According to an optimally tuned hybrid (PBE-based), LaBN2 (R-3c) has a tuned short-range exact-exchange mixing parameter of 17.8 % and a ⟨r²⟩ − ⟨r⟩² of the Wannier function used for tuning of 2.27 Å².
At the an optimally tuned hybrid (PBE-based) level, tetragonal Ba2 Bi1 O6 Ta1 (I4/m, #87) shows a tuned short-range exact-exchange mixing parameter of 21.9 % and a ⟨r²⟩ − ⟨r⟩² of the Wannier function used for tuning of 1.37 Å².
According to an optimally tuned hybrid (PBE-based), CsMgF3 (Pm-3m) has a tuned short-range exact-exchange mixing parameter of 43.5 % and a ⟨r²⟩ − ⟨r⟩² of the Wannier function used for tuning of 0.60 Å².
At the an optimally tuned hybrid (PBE-based) level, cubic Hf1 I6 K2 (Fm-3m, #225) shows a tuned short-range exact-exchange mixing parameter of 45.9 % and a ⟨r²⟩ − ⟨r⟩² of the Wannier function used for tuning of 2.41 Å².
At the an optimally tuned hybrid (PBE-based) level, tetragonal Mg3 Po1 Se2 (I-4m2, #119) shows a tuned short-range exact-exchange mixing parameter of 42.4 % and a ⟨r²⟩ − ⟨r⟩² of the Wannier function used for tuning of 3.04 Å².
At the an optimally tuned hybrid (PBE-based) level, LiSrP (P63/mmc) shows a tuned short-range exact-exchange mixing parameter of 26.6 % and a ⟨r²⟩ − ⟨r⟩² of the Wannier function used for tuning of 3.30 Å².
According to an optimally tuned hybrid (PBE-based), orthorhombic Ag1 Hg1 Te2 Tl1 (Cmc2_1, #36) has a tuned short-range exact-exchange mixing parameter of 23.8 % and a ⟨r²⟩ − ⟨r⟩² of the Wannier function used for tuning of 4.16 Å².
At the an optimally tuned hybrid (PBE-based) level, monoclinic Au1 Cs2 S4 Ta1 (C2, #5) shows a tuned short-range exact-exchange mixing parameter of 26.3 % and a ⟨r²⟩ − ⟨r⟩² of the Wannier function used for tuning of 2.61 Å².